Computed values

With BEEF-vdW, on RPBE's structures, we obtain for a (110)-oriented surface of Ga₂CuIr [Cmme] (slab: large) an O adsorption energy (BEEF-vdW) of 0.15 eV, a BEEF-vdW-computed energy of adsorption for CO of -1.56 eV and a ΔE_O* − ΔE_CO* (BEEF-vdW) of 1.70 eV.
Calculations on a (111)-oriented surface of Sn₃Pt₂Mg [P4₂/mcm] (slab: large) with BEEF-vdW, on RPBE's structures yield an O adsorption energy (BEEF-vdW) of 0.21 eV, a BEEF-vdW-computed energy of adsorption for CO of -0.74 eV and a ΔE_O* − ΔE_CO* (BEEF-vdW) of 0.95 eV.
Calculations on the (001) surface of Zr12Si8SeS3 [P21/m] with BEEF-vdW, on RPBE's structures yield an O adsorption energy (BEEF-vdW) of -0.31 eV.
With BEEF-vdW, on RPBE's structures, we obtain for a (010)-oriented surface of RhPdSe₂S₂ [Pca2₁] (slab: large) an O adsorption energy (BEEF-vdW) of 1.94 eV, a BEEF-vdW-computed energy of adsorption for OOH of 3.99 eV and a ΔE_O* − ΔE_OOH* (BEEF-vdW) of -2.04 eV.
With BEEF-vdW, on RPBE's structures, we obtain for the (10-1) surface of Zr5TaC6 [C2/m] an O adsorption energy (BEEF-vdW) of -0.25 eV.
Calculations on the (001) surface of CoNi2 [Cmcm] with BEEF-vdW, on RPBE's structures yield an O adsorption energy (BEEF-vdW) of 0.05 eV.
Calculations on the (301) surface of Fe4Pt5 [I4/mmm] with BEEF-vdW, on RPBE's structures yield an O adsorption energy (BEEF-vdW) of 0.09 eV, a BEEF-vdW-computed energy of adsorption for CO of -1.24 eV and a ΔE_O* − ΔE_CO* (BEEF-vdW) of 1.33 eV.
With BEEF-vdW, on RPBE's structures, we obtain for a (112)-oriented surface of IrNiLaAs₂ [P4/nmm] an O adsorption energy (BEEF-vdW) of -0.01 eV, a BEEF-vdW-computed energy of adsorption for CO of -1.43 eV and a ΔE_O* − ΔE_CO* (BEEF-vdW) of 1.42 eV.
Calculations on the (10-14) surface of Sc2BiSb [R-3m] (slab: large) with BEEF-vdW, on RPBE's structures yield an O adsorption energy (BEEF-vdW) of -0.87 eV.
With BEEF-vdW, on RPBE's structures, we obtain for a (0001)-oriented surface of Ta₈RbC₄Se₈ [P3̄m1] (slab: large) an O adsorption energy (BEEF-vdW) of 2.12 eV.
With BEEF-vdW, on RPBE's structures, we obtain for a (0001)-oriented surface of ZrHf₂LiSe₆ [P3̄1m] (slab: large) an O adsorption energy (BEEF-vdW) of -0.24 eV.